Simulation summary

DFT-PBEsol predicts that the (101̄0) face of Ni₂Ge (dinickel germanide) in P6₃/mmc (13.8 Å film) has a work function of 4.8 eV.
DFT-PBE predicts that a NiAgAl₂(010) slab in C2/m (5.7 Å film) has a work function of 4.2 eV.
DFT (LDA) gives a MnRhP₄(110) slab in P2/m (7.3 Å film) (remark: doubtful) a work function of 5.2 eV.
DFT (r2SCAN) gives a (010) film of IrPt (about 8 Å thick) a work function of 5.6 eV.
DFT (r2SCAN) gives a nanosheet of Cd₂FeCoBr₈ (remark: doubtful: the cell isn't fully relaxed) a work function of 5.8 eV.
vdW-DF-cx gives a nanosheet of NbSSe in P3̄m1 (2 layers) a work function of 5.7 eV.
DFT (r2SCAN) predicts that a TiIrSi₂(010) slab in P2₁/m (8.0 Å film) has a work function of 4.9 eV.
DFT-PBE gives the (110) surface of Nb3NiZn in I4mm (7.0 Å film) a work function of 4.5 eV.